{"formula": "RuCoRh", "sg": "Pmm2, orthorhombic", "xc": "PBEsol", "net spin moment [μB per atom]": 0.41}